Calculated properties

Formula  Symmetry  System  Method  Remark  Result
Li7Cu  Cmmm  +4.5% shear strain between [010] and [100]  HISS  -  near-Fermi-level density of states (DOS, window half-width ≈ 0.2 eV) 0.362 states/eV per atom; strain energy 1.411 meV atom⁻¹; σ_shear 0.506 GPa
monoclinic NiC2N2SeS  #8  moments aligned ↑↑↓  LDA+U  -  net magnetization 0.10 μ_B/atom
trigonal Pt2Ti2VS10  #164  -  SCAN+rVV10  -  net magnetization 0.07 μ_B/atom
orthorhombic AlAsO4  #20  -2% isotropic strain within the (001) plane  HSEsol  -  calculated band-gap energy 6.16 eV
CuScSeTe  R3m  on the lattice of CuGaSeTe  r2SCAN meta-GGA  -  average nearest-neighbour interatomic distance 2.489 Å; ⟨dNN⟩ (Sc site, 4-fold coordination) 2.599 Å
tetragonal Au2Rh2Pb4CN  #139  -  MACE-MPA-0 (machine-learned potential)  without LO-TO splitting  highest Γ-point phonon frequency 827 cm-1
TaCoNiGa  P4/nmm  -  r2SCAN meta-GGA  -  near-Fermi-level density of states (DOS, window half-width ≈ 0.4 eV) 0.463 states/eV per atom; spin polarization near EF -19.14 %; largest on-site spin moment 1.176 μ_B
tetragonal PdFr2F5  #123  -  PET-MAD-S 1.6 (machine-learned potential)  without LO-TO splitting  highest Γ-point phonon frequency 515 cm-1
orthorhombic Sn4Sc2Y  #71  -  PET-OMat-S (machine-learned potential)  -  cell volume per atom 26.0 Å^3/atom
monoclinic ordered GeSe0.5Te0.5  #8  -  rev-vdW-DF2  -  formation energy from the elements -0.14 eV per atom
rhombohedral ordered Ge0.8Sn0.2Se0.4Te0.6  #160  -  r2SCAN meta-GGA  -  me* 0.26 m_e
MgHgZn3S5  Imm2  -  WC  -  cell volume per atom 21.0 Å^3/atom